Simulation summary

crystal & system & functional & remark & result \\
\hline
short-circuited SrRuO$_3$/BaTiO$_3$/SrRuO$_3$ (001) capacitor with a tetragonal P4mm film and SrO-terminated electrodes & 17 cation planes thick, ending in TiO2, cubic perovskite SrRuO3 strained to fit the film, abrupt single-domain model, with Hf in place of all the outermost cations at its top interface, polarized away from the top interface, planes counted from the interface that the polarization points away from & r2SCAN+rVV10 & not checked against measurements & polar cation–anion offset (out of plane, cation plane no. 7) 0.10 Å; polar cation–anion offset (out of plane, cation plane no. 8) 0.08 Å; polar cation–anion offset (out of plane, cation plane no. 9) 0.10 Å; polar cation–anion offset (out of plane, cation plane no. 10) 0.08 Å; polar cation–anion offset (out of plane, cation plane no. 11) 0.10 Å; polar cation–anion offset (out of plane, cation plane no. 12) 0.08 Å \\
a shorted capacitor of wurtzite ZnO (0001) between Ir(111) electrodes & 8 cation planes thick, fcc Ir strained to fit the film, abrupt single-domain model, planes counted from the interface that the polarization points away from & r2SCAN+rVV10 & not checked against measurements & polar cation–anion offset (out of plane, cation plane no. 7) 0.65 Å; polar cation–anion offset (out of plane, cation plane no. 8) 0.72 Å \\
SrMoO$_3$(001)/wz-AlN(0001)/SrMoO$_3$(001) heterostructure in short circuit with MoO$_2$ electrode termination at both interfaces & 8 cation planes thick, cubic perovskite SrMoO3 strained to fit the film, single domain, planes counted from the interface that the polarization points away from & r2SCAN+rVV10 & not checked against measurements; an electrode reconstructed; an interface reacted & polar cation–anion offset (out of plane, cation plane no. 7) 0.57 Å; polar cation–anion offset (out of plane, cation plane no. 8) 0.56 Å \\
shorted capacitor of wurtzite Al0.67Sc0.33N (0001) on Pt(111) and under Al(111) & 8 cation planes thick, ordered alloy with zigzag chains of the rarer cation, fcc Pt and fcc Al strained to fit the film, abrupt single-domain model, polarized toward the top interface, planes counted from the interface that the polarization points away from & r2SCAN+rVV10 & not checked against measurements & polar cation–anion offset (out of plane, cation plane no. 7) 0.47 Å; polar cation–anion offset (out of plane, cation plane no. 8) 0.51 Å \\
wurtzite-phase ZnO (0001) layer between two grounded N-terminated TaN (111) contacts & 8 cation layers thick, TaN (NaCl structure) strained to the film's in-plane lattice, single-domain state, abrupt interfaces, layer 1 on the negative bound-charge side & r2SCAN+rVV10 & not checked against measurements; an electrode reconstructed & polar cation–anion offset (out of plane, cation plane no. 7) 0.63 Å; polar cation–anion offset (out of plane, cation plane no. 8) 0.65 Å \\
MFM capacitor at 0 V (ferroelectric: tetragonal P4mm PbTiO$_3$ (001), both electrodes: Pt (001)) & 17 cation planes thick, ending in TiO2, fcc Pt strained to fit the film, abrupt single-domain model, with Zr in place of all the outermost cations at its top interface, polarized toward the top interface, planes counted from the interface that the polarization points away from & r2SCAN+rVV10 & not checked against measurements & polar cation–anion offset (out of plane, cation plane no. 7) 0.38 Å; polar cation–anion offset (out of plane, cation plane no. 8) 0.54 Å; polar cation–anion offset (out of plane, cation plane no. 9) 0.38 Å; polar cation–anion offset (out of plane, cation plane no. 10) 0.54 Å; polar cation–anion offset (out of plane, cation plane no. 11) 0.38 Å; polar cation–anion offset (out of plane, cation plane no. 12) 0.54 Å \\
SrNbO$_3$(001)/wz-AlN(0001)/SrNbO$_3$(001) heterostructure in short circuit with NbO$_2$ electrode termination at both interfaces & 8 cation planes thick, cubic perovskite SrNbO3 strained to fit the film, abrupt single-domain model, planes counted from the interface that the polarization points away from & r2SCAN+rVV10 & not checked against measurements; the electrode is strained by up to 5.7%; an electrode reconstructed & polar cation–anion offset (out of plane, cation plane no. 7) 0.58 Å; polar cation–anion offset (out of plane, cation plane no. 8) 0.58 Å \\
short-circuited SrVO$_3$/KNbO$_3$/SrVO$_3$ (001) capacitor with a tetragonal P4mm film and SrO-terminated electrodes & 17 cation planes thick, ending in NbO2, cubic perovskite SrVO3 strained to fit the film, abrupt single-domain model, planes counted from the interface that the polarization points away from & r2SCAN+rVV10 & not checked against measurements & polar cation–anion offset (out of plane, cation plane no. 7) 0.13 Å; polar cation–anion offset (out of plane, cation plane no. 8) 0.08 Å; polar cation–anion offset (out of plane, cation plane no. 9) 0.12 Å; polar cation–anion offset (out of plane, cation plane no. 10) 0.07 Å; polar cation–anion offset (out of plane, cation plane no. 11) 0.09 Å; polar cation–anion offset (out of plane, cation plane no. 12) 0.05 Å \\
a shorted capacitor of wurtzite AlN (0001) between MoSi2(110) electrodes & 8 cation planes thick, tetragonal MoSi2 strained to fit the film, abrupt single-domain model, polarized from bottom to top, with one N moved from the film's outermost layer into the electrode at the bottom interface, one per 75 Å², neutral cell, planes counted from the interface that the polarization points away from & r2SCAN+rVV10 & not checked against measurements; an electrode reconstructed & polar cation–anion offset (out of plane, cation plane no. 7) 0.59 Å; polar cation–anion offset (out of plane, cation plane no. 8) 0.62 Å \\
short-circuited capacitor of tetragonal P4mm KNbO$_3$(001) with Ir-terminated IrAl(001) electrodes & thickness 17 cation planes, terminated by KO, IrAl in the CsCl structure strained to match the ferroelectric, abrupt junctions, single-domain state, plane 1 at the interface that P points away from & r2SCAN+rVV10 & not checked against measurements; the electrode is strained by up to 6.1% & polar cation–anion offset (out of plane, cation plane no. 7) 0.07 Å; polar cation–anion offset (out of plane, cation plane no. 8) 0.11 Å; polar cation–anion offset (out of plane, cation plane no. 9) 0.07 Å; polar cation–anion offset (out of plane, cation plane no. 10) 0.11 Å; polar cation–anion offset (out of plane, cation plane no. 11) 0.07 Å; polar cation–anion offset (out of plane, cation plane no. 12) 0.11 Å \\